Simulation summary

Ag1 O6 Te1 V1 [P-31c, trigonal] | PBEsol with ACBN0's U's | average ACBN0 Hubbard U on the p orbitals of the most electronegative anion 7.0 eV